According to rev-vdW-DF2, an ordered monolayer of the phosphonic acid C12H27O3P (R-PO(OH)2 → RPO3H* + H*, R = dodecyl, H* on a surface anion) on bare monoclinic ZrO2(001) (2.48 molecules per nm², 2 per cell) (remark: protons moved, so the layer isn't quite the equation's product; includes a rearrangement of the surface) has a total number of gauche linkages in the tails of 0 per cell, an average number of bonds between adsorbate and surface, N<sub>b</sub> of 4.5 per molecule and a mean bond length between adsorbate O and surface Zr of 2.34 Å.